DFT results

r2SCAN predicts that a (1 0 0)-oriented tetragonal intermetallic LaBi3 surface (space group I4/mmm, #139) (4.7 Å thick layer) has a density of states within about 0.2 eV of the Fermi level of 0.605 states/eV per atom. EV93 predicts that a (11-20)-oriented hexagonal zirconium zinc gallium carbide Zr4ZnGaC2 surface (space group P-6m2, #187) (6.6 Å thick layer) has a density of states within about 0.2 eV of the Fermi level of 0.735 states/eV per atom. HSE06 gives a (0 1 0)-oriented orthorhombic intermetallic HfPt3Pd4 surface (space group Immm, #71) (4.0 Å thick layer) (remark: doubtful) a density of states within about 0.2 eV of the Fermi level of 0.334 states/eV per atom. r2SCAN predicts that a (1 0 0)-oriented tetragonal magnesium manganese copper sulfide MgMnCu2S4 surface (space group I-42m, #121) (5.3 Å thick layer) has a density of states within about 0.2 eV of the Fermi level of 0.306 states/eV per atom, a spin polarisation near the Fermi level of 99.96 % and a largest spin moment on one atom of 3.483 μB.